[r2SCAN-L] NaYIn₂I₆ [R3]: hole mass (harmonic mean over directions) = 1.869 m_e
[PBEsol] Mg₂LaTaO₆ [R3̄], +3% uniaxial strain along [11-20], other dimensions held (remark: doubtful): hole mass (harmonic mean over directions) = 2.580 m_e
[optB88-vdW] ZrMo₂Se₈ [P3̄m1] (remark: doubtful: the gap is so narrow that the bands may be inverted): hole mass (harmonic mean over directions) = 0.504 m_e
[r²SCAN] Sb₃Cl₁₄Br [I4/m] (remark: doubtful): hole mass (harmonic mean over directions) = 5.543 m_e
[mBJ] GaAl₃BN₅ [R3m], on the lattice of InAl3BN5: hole mass (harmonic mean over directions) = 0.749 m_e
[r2SCAN+D3(BJ)] BiZnPTe [R3̄m]: hole mass (harmonic mean over directions) = 0.306 m_e
[r²SCAN] cubic ScPb2TaO6 [Fm-3m], at 3 GPa: hole mass (harmonic mean over directions) = 0.490 m_e
[r²SCAN] CoRhH₆ [R3̄]: hole mass (harmonic mean over directions) = 0.585 m_e
[v2-sregTM] CsRhSe₂ [R3̄m]: hole mass (harmonic mean over directions) = 1.062 m_e
[r2SCAN+D3(BJ)] SbSe₂ [C2]: hole mass (harmonic mean over directions) = 0.246 m_e
[r²SCAN] Lu3IrO6 [R-3] (remark: doubtful): hole mass (harmonic mean over directions) = 2.344 m_e
[LMBJ] SrTaH₇ [P2₁/m]: hole mass (harmonic mean over directions) = 2.879 m_e
[WC] LaBiAl₂O₆ [P3̄m1]: hole mass (harmonic mean over directions) = 1.974 m_e
[LDA] Ba₂ScBiSn₂O₉ [Cmmm]: hole mass (harmonic mean over directions) = 1.381 m_e
[PBEsol] LaAlTiO5 [C2/c], -1.5% biaxial strain in the (001) plane: hole mass (harmonic mean over directions) = 2.990 m_e, energy relative to the unstrained cell = 4.909 meV/atom, mean in-plane stress, positive in tension = -4.015 GPa
[mBJ] BaZrHf2O7 [C2], on the lattice of BaZrTi2O7 (remark: doubtful): hole mass (harmonic mean over directions) = 2.664 m_e
[LDA] C₉H₉ClN₂O₂ [P1̄], +2.4% biaxial strain in the (001) plane: hole mass (harmonic mean over directions) = 2.568 m_e
[rVV10] C28H22O2S4 [P21/c]: hole mass (harmonic mean over directions) = 1.558 m_e
[rev-vdW-DF2] alpha-N [Pa-3], at 0.5 GPa (remark: doubtful: the pseudopotential, basis or grid may have caused an error): hole mass (harmonic mean over directions) = 7.033 m_e
[r²SCAN] Ca2HfTiO6 [I4/m], at 3 GPa (remark: doubtful): hole mass (harmonic mean over directions) = 0.735 m_e
[rVV10] C₁₂H₁₄N₄O₆Zn [P1̄] (remark: doubtful): hole mass (harmonic mean over directions) = 3.099 m_e
[rVV10] Bi₂GaSbTe₆ [P1] (remark: doubtful: the gap is so narrow that the bands may be inverted): hole mass (harmonic mean over directions) = 0.179 m_e
[r2SCAN+D3(BJ)] COS [R3m], +2% biaxial strain in the (10-10) plane, other dimensions held (remark: doubtful): hole mass (harmonic mean over directions) = 3.706 m_e
[BEEF-vdW] KHI₂ [R3̄m]: hole mass (harmonic mean over directions) = 1.063 m_e, elastic constant C11 = 7.99 GPa, elastic constant C12 = 5.98 GPa, elastic constant C13 = 7.86 GPa, elastic constant C33 = 20.59 GPa
[r²SCAN] MgHgZnTe₃ [Imm2]: hole mass (harmonic mean over directions) = 0.245 m_e
[LAK] Ga₃Al₂As₄Sb [Cm]: hole mass (harmonic mean over directions) = 0.208 m_e
[rev-vdW-DF2] ordered InSe₀.₅S₀.₅ [Cm]: hole mass (harmonic mean over directions) = 0.304 m_e, shear modulus (Hill average) = 17.48 GPa, Young's modulus (Hill average) = 44.13 GPa, Poisson's ratio (Hill average) = 0.262
[rVV10] C4H5N3O2 [P1], -1.5% uniaxial strain along [100]: hole mass (harmonic mean over directions) = 1.633 m_e
[mBJ] Zn₂LuSbO₆ [C2/m]: hole mass (harmonic mean over directions) = 1.711 m_e
[GLLB-SC] GeSb₄S₇ [P3̄m1], +1.5% biaxial strain in the (0001) plane, other dimensions held: hole mass (harmonic mean over directions) = 0.528 m_e
[PBEsol] ZnCN₂ [P6₃/mmc] (remark: doubtful): hole mass (harmonic mean over directions) = 1.115 m_e
[r2SCAN+rVV10] CdGa₂S₂Se₂ [P1]: hole mass (harmonic mean over directions) = 0.476 m_e